Computed values

compound  space group  case  method  remark  result  experiment
η2-AlCu  -  Cu-site Au (AuCu) (site 3 of 3), 1 out of 15  r2SCAN  -  substitution energy 0.00 eV  -
monoclinic AsCMnNa3O7  P2_1/m, No. 11  -  optB86b-vdW  -  electron effective mass 0.53 m₀  -
hcp metallic silver(0001) surface  P6_3/mmc, No. 194  7.1 Å thick film  r2SCAN  -  specific surface energy 0.88 J m⁻²  Ag (Fm-3m): mean surface energy = 1.14 J/m² (crystal-vapor)
aluminium nitride  -  N-site O (ON), 1 out of 24  PBE  doubtful  cell spin magnetic moment 0.099 μ_B; largest atomic spin magnetic moment 0.004 μ_B  -